First-principles data

Q: What does BEEF-vdW give for GaBiO4 (Cmmm, no. 65) (shear strain of +4.5% between the [100] and [001] directions) (remark: without LO-TO splitting)?
A: The highest zone-center phonon is 640 cm⁻¹.

Q: What does DFT-PBEsol give for Zn5S2Se3 (R-3m)?
A: The volume is 17.3 Å³ per atom.